First-principles data

## AlBN2 (P-4m2, #115), (001)-plane biaxial strain: +4.5%, cell clamped out of plane
PET-MAD-S 1.6 (machine-learned potential) results
energy relative to the unstrained cell: 56.60 meV/atom
mean in-plane stress, positive in tension: 22.75 GPa

## fcc Cu, uniaxial [111] strain of +3%
EAM (force field) results
energy relative to the unstrained cell: 6.167 meV/atom
uniaxial stress, positive in tension: 5.530 GPa

## β-Sn (I41/amd, #141), biaxial ε_∥ = +3%, (001) plane
GFN1-xTB (tight binding) results
energy relative to the unstrained cell: 30.26 meV/atom
mean in-plane stress, positive in tension: 6.681 GPa

## ordered Mg0.75Zn0.25O (Pm-3m, #221), biaxial ε_∥ = -3%, (001) plane
rigid-ion Morse (force field) results
energy relative to the unstrained cell: 20.08 meV/atom
mean in-plane stress, positive in tension: -12.32 GPa

## scandium gold germanide (ScAuGe) (P63mc, #186), biaxial ε_∥ = -1.5%, (0001) plane
AM05 results
energy relative to the unstrained cell: 7.340 meV/atom
mean in-plane stress, positive in tension: -4.356 GPa

## Al (Fm-3m), +0.5% biaxial strain in the (110) plane
GGA-PBEsol results
remark: doubtful: the k-mesh, or the interpolation on it, may be too coarse
energy relative to the unstrained cell: 0.185 meV/atom
mean in-plane stress, positive in tension: 0.609 GPa

## 3C-SiC, uniaxial [110] strain of +1%
PET-OMat-S (machine-learned potential) results
energy relative to the unstrained cell: 1.335 meV/atom
uniaxial stress, positive in tension: 4.192 GPa

## zinc-blende GaSb (F-43m), +2% biaxial strain in the (001) plane, other dimensions held
r²SCAN results
energy relative to the unstrained cell: 8.928 meV/atom
mean in-plane stress, positive in tension: 2.235 GPa

## cadmium chloride (CdCl2) (R-3m, #166), uniaxial [11-20] strain of +1.6%
PET-MAD-S 1.6+D3(BJ) (machine-learned potential) results
energy relative to the unstrained cell: 0.943 meV/atom
uniaxial stress, positive in tension: 0.741 GPa

## galena (PbS) (Fm-3m, #225), biaxial ε_∥ = +1%, (001) plane
PET-OMAD-S (machine-learned potential) results
energy relative to the unstrained cell: 2.245 meV/atom
mean in-plane stress, positive in tension: 1.370 GPa

## AlB2N2P (I-4m2, #119), -3.6% [100] uniaxial strain, lateral dimensions fixed
PET-MAD-S 1.6 (machine-learned potential) results
energy relative to the unstrained cell: 16.87 meV/atom
uniaxial stress, positive in tension: -16.20 GPa

## L12 Ni3Ge, uniaxial [111] strain of +2.4%
MACE-MPA-0 (machine-learned potential) results
energy relative to the unstrained cell: 5.239 meV/atom
uniaxial stress, positive in tension: 6.038 GPa

## B1 PbSe, biaxial ε_∥ = -1.5%, (111) plane
GGA-PBE results
energy relative to the unstrained cell: 3.066 meV/atom
mean in-plane stress, positive in tension: -1.097 GPa

## sodium magnesium arsenide (NaMgAs) (P4/nmm, #129), biaxial ε_∥ = -1%, (001) plane
PET-OMat-S (machine-learned potential) results
energy relative to the unstrained cell: 1.009 meV/atom
mean in-plane stress, positive in tension: -0.704 GPa

## B2 MgAg, biaxial ε_∥ = +4.5%, (001) plane
EAM (force field) results
energy relative to the unstrained cell: 1.287 meV/atom
mean in-plane stress, positive in tension: 0.615 GPa

## YSeH (P-6m2, #187), +2.4% [11-20] uniaxial strain, lateral dimensions fixed
GGA-PBEsol results
energy relative to the unstrained cell: 4.790 meV/atom
uniaxial stress, positive in tension: 4.073 GPa